{"compound": "reaction CH3OH* → CH3* + OH* on Ru(0001) precovered with 1.3 (EtCp) per nm²", "system": "1.59 nm² cell", "method": "harmonic transition-state theory on rev-vdW-DF2", "remark": "this method missed its lab check on clean surfaces' barriers; only an estimate, as no saddle converged", "log10(kf/s⁻¹) at 200 °C": 0.1, "log10(kf/s⁻¹) at 300 °C": 2.4, "log10(kf/s⁻¹) at 400 °C": 3.9, "log10 of the reverse rate constant in s⁻¹ at 300 °C, per site at unit coverages": -5.5, "log10(reaction probability per collision from the gas) at 300 °C, site blocking by the layer ignored": -8.3}